Simulation summary

Task: estimate the r2SCAN+rVV10 result for InSbTe2 [P4/mmm, #123].
Answer: rigidity modulus 21.3 GPa, E-modulus 56.2 GPa, Poisson's ratio 0.32, ρ_calc 6.72 g/cm³, bulk modulus 52.5 GPa and elastic anisotropy (universal index) 2.8

Task: estimate the r2SCAN result for Rb3KRu2O8 [P-3m1].
Answer: average partial charge on rubidium by Bader partitioning 0.88 e, average partial charge on potassium by Bader partitioning 0.87 e, average partial charge on ruthenium by Bader partitioning 2.07 e and average partial charge on oxygen by Bader partitioning -0.96 e

Task: estimate the r2SCAN result for monoclinic BLi3N2.
Answer: electron density-of-states effective mass 0.81 m0, effective density of states at the conduction band edge at room temperature 1.8e+19 per cm³, energy difference between the first and second conduction bands 0.24 eV, valence-band hole effective mass 2.5 m0, hole DOS mass mdh 3.3 m0 and 300 K effective density of valence-band states NV 1.5e+20 per cm³

Task: estimate the r2SCAN+rVV10 result for CsMgRhCl6 [P312].
Answer: effective mass of electrons 10.00 m0

Task: estimate the r2SCAN+rVV10 result for Pt2RbTe3 [R-3m, #166].
Answer: formation enthalpy -0.65 eV atom⁻¹

Q: What does r2SCAN shifted to the HSE06 gap give for AgF3K [Pnma, #62]?
A: The computed onset–gap separation (E_onset − E_gap) is 0.22 eV, the direct absorption onset at α = 10 μm⁻¹ is 2.66 eV, the coefficient of direct absorption for 589 nm light is 0.012 per μm and the ideal solar cell efficiency for a 0.5 μm thick absorber with direct absorption only is 15.4 %.

Task: estimate the r2SCAN result for RbTl2F8 [C2/m].
Answer: effective mass of electrons 2.40 m0

Task: estimate the r2SCAN result for WMo4Al [C2/m].
Answer: W 5d partial density of states at the Fermi level per eV per W atom 0.41, Mo 4d partial density of states at the Fermi level per eV per Mo atom 0.51 and Al 3p partial density of states at the Fermi level per eV per Al atom 0.17